First-principles data

| Formula | Symmetry | System | Theory | Remark | Result | experimental value |
|---|---|---|---|---|---|---|
| Ag₂Te | Fd3̄m, no. 227 | - | r²SCAN+rVV10 | - | ρ_calc 7.62 g/cm^3; ΔE vs. competing phases 165 meV atom⁻¹; cohesive energy of the solid 2.86 eV atom⁻¹; D(EF) 0.15 per eV per atom | Ag2Te (III, hessite, monoclinic, P21/c): density 8.405 g/cm³ (298 K, natural mineral); Ag2Te (P21/c): cohesive energy 2.82 eV per atom (heats of formation) |
| Ac₂C₂N | C2/m, no. 12 | - | r²SCAN+rVV10 | - | mean atomic volume 19.9 Å³ per atom | - |
| α-Ta2C | P-3m1 | dilute Cu solute | DFT (r2SCAN) | - | E_sol(Cu) 2.76 eV; solution energy of Cu at the solubility limit 2.76 eV; change in supercell volume due to one Cu atom -2.6 Å³; solution enthalpy difference (at saturation minus from the element) 0.00 eV | - |
| Pb2Sc5Zr2N6 | P63/mmc | - | r²SCAN+rVV10 | - | ΔEf -1.79 eV atom⁻¹ | - |
| TaNbIr | I4mm, no. 107 | - | DFT (r2SCAN) | - | magnetic moment per atom 0.00 μB/atom | - |
| PtRuTe₄ | P2₁/c, no. 14 | - | r²SCAN+rVV10 | - | shear modulus of elasticity 53 GPa; Young modulus 137 GPa | - |
| Heusler Ru₂TiSn | Fm3̄m, no. 225 | - | DFT (r2SCAN) | - | mean atomic volume 15.3 Å³ per atom | - |
| Sn3O4 | Pbcn | - | r²SCAN+rVV10 | - | mean atomic volume 16.0 Å³ per atom | - |
| ordered PtSn₀.₅Si₀.₅(001) slab | P2₁/m, no. 11 | - | DFT-PBEsol | - | surface energy γ 0.86 J m⁻² | - |
| Tl₂UCl₅ | Pnma, no. 62 | - | r²SCAN+rVV10 | the magnetic order is undecided | magnetic moment per atom 0.38 μB/atom | - |
| Zr₃NbMoMnGe₃(010) slab | Pmn2₁, no. 31 | - | DFT (r2SCAN) | - | work function Φ 3.10 eV | - |
| PbBiCuO₂Te | P4/nmm, no. 129 | - | hybrid DFT (HSE06) | - | calculated min. direct gap 1.17 eV | - |
| TaVC₂ | I4₁/amd, no. 141 | - | DFT (r2SCAN) | - | ρ_calc 10.38 g/cm^3; ΔE vs. competing phases 66 meV atom⁻¹; cohesive energy of the solid 7.52 eV atom⁻¹; D(EF) 0.40 per eV per atom | - |
| galena (PbS) | Fm-3m | (100) surface | r²SCAN+rVV10 | - | surface energy γ 0.39 J m⁻² | - |
| Ba₂NiGe₂(201̄) slab | C2/m, no. 12 | nonmagnetic calculation | DFT (r2SCAN) | - | surface energy γ 0.25 J m⁻² | - |
| NiZn2 | C2/m | (110) surface | RPBE | relaxed again to a volume 8% larger than its try's | adsorption energy of atomic oxygen at the GGA-RPBE level 0.45 eV; ΔE_ads(CO) at the RPBE level -1.10 eV; RPBE adsorption energy of O relative to that of CO 1.55 eV | - |
| Ga14RhSiN16 | Cm | - | DFT (r2SCAN) | - | magnetic moment per atom 0.00 μB/atom | - |
| Mn₃In₂Te₃O₁₈ | R32, no. 155 | - | DFT (r2SCAN) | - | shear modulus of elasticity 67 GPa; Young modulus 173 GPa | - |
| NiPd₇In₂Al₂ | Pm, no. 6 | - | r²SCAN+rVV10 | - | magnetic moment per atom 0.00 μB/atom | - |
| Ra(NO3)2 | Pa-3 | - | r²SCAN+rVV10 | - | magnetic moment per atom 0.00 μB/atom | - |
| La₂CuInS₅ | Cmc2₁, no. 36 | - | r²SCAN+rVV10 | - | ΔEf -1.69 eV atom⁻¹ | - |
| TlSr16Hf7O32 | P2/m | - | DFT (r2SCAN) | - | bulk elastic modulus 124 GPa | - |
| HfTa(111) slab | Cmmm, no. 65 | - | DFT (r2SCAN) | - | surface energy γ 1.88 J m⁻² | - |
| Mg₂₃Sb₂Se₁₅S₈ | P1, no. 1 | - | HSEsol | - | ΔEf -1.31 eV atom⁻¹ | - |